First-principles data

r2SCAN run on Hf1 Mn1 Zn2 [P3m1] finished: net moment = 0.67 μB/atom
r²SCAN+rVV10 run on Bi6 Ca5 Cl6 Ni1 O12 [Pm] finished: net moment = 0.00 μB/atom
r²SCAN+rVV10 run on Ba3 S1 Si1 [Cmcm] finished: net moment = 0.00 μB/atom
r2SCAN run on N4 Ni1 W1 Zr1 [Imma] finished: net moment = 0.00 μB/atom
r²SCAN+U run on Hf1 O6 V4 [C2] finished: net moment = 0.00 μB/atom
r²SCAN+rVV10 run on Heusler Co2MnSi [Fm-3m] finished: net moment = 1.25 μB/atom; vs experiment: saturation moment per atom 1.27 μB
r2SCAN run on Cu1 La1 Si1 Ta1 [P4/nmm] (remark: the magnetic order is undecided) finished: net moment = 0.00 μB/atom
r²SCAN+rVV10 run on Ag1 Bi2 O6 Sb1 [Pc] finished: net moment = 0.00 μB/atom
r2SCAN run on GdInO2 [P-3m1] (remark: the magnetic order is undecided) finished: net moment = 0.17 μB/atom
r2SCAN run on YCoHfN3 [C2/m] finished: net moment = 0.00 μB/atom
r2SCAN run on AlTa3N6 [Pnma] finished: net moment = 0.00 μB/atom
HSE06 run on Ca1 Ir1 O4 [P2/c] finished: net moment = 0.00 μB/atom
PBEsol run on Au3 Ir2 [P4/nmm] finished: net moment = 0.00 μB/atom
r2SCAN run on Al1 O6 Ta1 Ti1 [P21212] finished: net moment = 0.00 μB/atom
HSE06+D3 run on C2 F3 N1 [Pnma] finished: net moment = 0.00 μB/atom
r²SCAN+U run on InTiF4 [Cmcm] (remark: the magnetic order is undecided) finished: net moment = 0.17 μB/atom
r²SCAN+rVV10 run on Co1 H2 Li2 [I4/mmm] finished: net moment = 0.22 μB/atom
r²SCAN+rVV10 run on Al1 Mo1 S5 Zr1 [I-4m2] (remark: the magnetic order is undecided) finished: net moment = 0.02 μB/atom
r2SCAN run on Al2 Hg1 Nb2 Si2 Zn2 [Cmcm] finished: net moment = 0.00 μB/atom
r2SCAN run on Cu2 N3 Rh1 Sr1 [Pm] (remark: the magnetic order is undecided) finished: net moment = 0.03 μB/atom
r²SCAN+rVV10 run on CuRuO4 [P21/c] finished: net moment = 0.00 μB/atom
r2SCAN run on TiTaN3 [R3c] finished: net moment = 0.00 μB/atom
r²SCAN+U run on Mn2 O5 Ti1 [Cc] finished: net moment = 1.00 μB/atom
HSE06+D3 run on Mo1 O7 V2 [P-1] finished: net moment = 0.00 μB/atom
r²SCAN+rVV10 run on Ag1 B1 Se3 Zn1 [I-42d] finished: net moment = 0.00 μB/atom
r²SCAN+U run on Li4 Nb2 Ni3 O16 Pb3 [C2/m] finished: net moment = 0.00 μB/atom
r2SCAN run on O5 Rh1 Sc2 [Cmcm] finished: net moment = 0.00 μB/atom
r2SCAN run on magnesium dimolybdate [R-3] finished: net moment = 0.00 μB/atom
r2SCAN run on Li2 Nb3 O3 [Cm] finished: net moment = 0.00 μB/atom
r2SCAN run on InNbWN4 [P3m1] finished: net moment = 0.02 μB/atom
r2SCAN run on Ir1 Mo1 O6 [P21/c] finished: net moment = 0.00 μB/atom
r2SCAN run on Co1 N1 Zr2 [Cmcm] finished: net moment = 0.00 μB/atom